DFT results

Calculations on PtAl2 (platinum dialuminide) (space group Fm-3m) (fluorite-type structure, under a constant hydrostatic pressure of 4 GPa, in shear on (001) along [110], other stresses relaxed, stress and strain counted from the hydrostatic state) with r²SCAN (remark: past the first instability in r2SCAN) yield a true shear stress τ at γ = 10.5% of 5.00 GPa, a true shear stress τ at γ = 14% of 6.26 GPa, a true shear stress τ at γ = 17.5% of 7.11 GPa, a true shear stress τ at γ = 21% of 7.89 GPa, a true shear stress τ at γ = 24.5% of 8.83 GPa and a true shear stress τ at γ = 28% of 9.72 GPa.
Calculations on HfSi2 (space group Cmcm) (C49 structure, axes c < a < b, in shear on (100) along [001], other stresses relaxed) with r²SCAN (remark: past the first instability in r2SCAN) yield a true shear stress τ at γ = 14% of 15.1 GPa, a true shear stress τ at γ = 17.5% of 16.9 GPa, a true shear stress τ at γ = 21% of 17.8 GPa, a true shear stress τ at γ = 24.5% of 18.0 GPa and a true shear stress τ at γ = 28% of 17.4 GPa.
With r²SCAN, we obtain for CoAl (cobalt aluminide) (space group Pm-3m) (in shear on (001) along [100], other stresses relaxed) (remark: run without spin, though a magnetic state lies lower at the highest stress) a true shear stress τ at γ = 21% of 28.1 GPa, a true shear stress τ at γ = 24.5% of 30.0 GPa, a true shear stress τ at γ = 28% of 30.8 GPa, a true shear stress τ at γ = 31.5% of 30.5 GPa and a true shear stress τ at γ = 35% of 29.4 GPa.
With RPBE, we obtain for BeO (beryllium oxide) (space group P63mc) (wurtzite structure, in shear on (0001) along [1-100], other stresses relaxed) a true shear stress τ at γ = 1.4% of 1.86 GPa, a true shear stress τ at γ = 3.5% of 4.63 GPa, a true shear stress τ at γ = 7% of 9.08 GPa, a true shear stress τ at γ = 10.5% of 13.2 GPa, a true shear stress τ at γ = 14% of 16.8 GPa and a true shear stress τ at γ = 17.5% of 19.8 GPa.
Calculations on FeAl (iron monoaluminide) (space group Pm-3m) (in shear on (110) along [001], other stresses relaxed) with r²SCAN (remark: a lower, probably false magnetic state was set aside; run without spin, though a magnetic state lies lower at the highest stress; past the first instability in r2SCAN) yield a true shear stress τ at γ = 17.5% of 21.9 GPa, a true shear stress τ at γ = 21% of 23.4 GPa, a true shear stress τ at γ = 24.5% of 24.0 GPa, a true shear stress τ at γ = 28% of 24.1 GPa, a true shear stress τ at γ = 31.5% of 23.7 GPa and a true shear stress τ at γ = 35% of 22.9 GPa.
With GGA-PBEsol, we obtain for Ta (tantalum) (space group Im-3m) (in shear on (123) along [-1-11], other stresses relaxed) a true shear stress τ at γ = 1.4% of 0.88 GPa, a true shear stress τ at γ = 3.5% of 2.15 GPa, a true shear stress τ at γ = 7% of 4.12 GPa, a true shear stress τ at γ = 10.5% of 5.48 GPa and a true shear stress τ at γ = 14% of 6.26 GPa.
With RPBE, we obtain for NiAl (nickel monoaluminide) (space group Pm-3m) (in shear on (112) along [11-1], other stresses relaxed) a true shear stress τ at γ = 1.4% of 0.64 GPa, a true shear stress τ at γ = 3.5% of 1.71 GPa, a true shear stress τ at γ = 7% of 3.73 GPa and a true shear stress τ at γ = 10.5% of 5.99 GPa.
Calculations on WC (tungsten carbide) (space group P-6m2) (WC-type structure, in shear on (11-22) along [11-2-3], other stresses relaxed) with r²SCAN yield a true shear stress τ at γ = 1.4% of 4.57 GPa, a true shear stress τ at γ = 3.5% of 11.2 GPa, a true shear stress τ at γ = 7% of 21.7 GPa, a true shear stress τ at γ = 10.5% of 31.2 GPa, a true shear stress τ at γ = 14% of 39.9 GPa and a true shear stress τ at γ = 17.5% of 47.2 GPa.
With RPBE, we obtain for CeO2 (ceria) (space group Fm-3m) (fluorite-type structure, in shear on (001) along [100], other stresses relaxed) a true shear stress τ at γ = 21% of 7.92 GPa and a true shear stress τ at γ = 24.5% of 8.93 GPa.
Calculations on Ru (ruthenium) (space group Fm-3m) (in shear on (110) along [1-10], other stresses relaxed) with GGA-PBEsol (remark: past the first instability in r2SCAN) yield a true shear stress τ at γ = 14% of 20.0 GPa, a true shear stress τ at γ = 17.5% of 24.4 GPa, a true shear stress τ at γ = 21% of 27.8 GPa, a true shear stress τ at γ = 24.5% of 29.6 GPa, a true shear stress τ at γ = 26.3% of 29.9 GPa and a true shear stress τ at γ = 28% of 29.6 GPa.
With RPBE, we obtain for CoSi2 (cobalt disilicide) (space group Fm-3m) (fluorite-type structure, under a constant hydrostatic tension of 2 GPa, in shear on (001) along [110], other stresses relaxed, stress and strain counted from the hydrostatic state) (remark: past the first instability in r2SCAN) a true shear stress τ at γ = 12.2% of 7.41 GPa, a true shear stress τ at γ = 14% of 7.62 GPa, a true shear stress τ at γ = 17.5% of 10.0 GPa, a true shear stress τ at γ = 21% of 13.3 GPa, a true shear stress τ at γ = 24.5% of 16.4 GPa and a true shear stress τ at γ = 28% of 19.0 GPa.
With GGA-PBEsol, we obtain for PtCoO2 (space group R-3m) (delafossite structure, in shear on (0001) along [01-10], other stresses relaxed) a true shear stress τ at γ = 38.5% of 26.8 GPa.
Calculations on Si (silicon) (space group P63/mmc) (hexagonal-diamond structure, in shear on (0001) along [1-100], other stresses relaxed) with GGA-PBEsol yield a true shear stress τ at γ = 1.4% of 0.66 GPa, a true shear stress τ at γ = 3.5% of 1.65 GPa, a true shear stress τ at γ = 7% of 3.27 GPa, a true shear stress τ at γ = 10.5% of 4.78 GPa, a true shear stress τ at γ = 14% of 6.10 GPa and a true shear stress τ at γ = 17.5% of 7.07 GPa.